Formula, System, Functional, Remark, Result
reaction NbCl₅* → NbCl₄* + Cl* on Si-terminated NbSi₂(101̄2) precovered with 3.3 N(CH₃)₂ per nm², slab area 1.53 × 10⁻¹⁴ cm² per cell, r2SCAN+rVV10//rev-vdW-DF2, "the same calculation in rev-vdW-DF2 missed its lab check on clean surfaces' barriers; the saddle has no imaginary mode on a rigid slab; the surface itself rearranges; the layer rearranges into a higher form than its reference, and a lower one may exist; the search may have missed a lower arrangement of the layer", "energy of the activated complex relative to the reactant in the gas phase -1.50 eV; transition-state energy relative to that on the clean surface, both referenced to the gas phase 1.07 eV"
dissociation of adsorbed SiHCl₃ into adsorbed SiCl₃ and H on PF₃-precovered Co/Si-terminated CoSi(100) (4.3 PF₃/nm²), slab area 1.17 × 10⁻¹⁴ cm² per cell, optB88-vdW//rev-vdW-DF2, the same calculation in rev-vdW-DF2 missed its lab check on clean surfaces' barriers, energy of the activated complex relative to the reactant in the gas phase -0.50 eV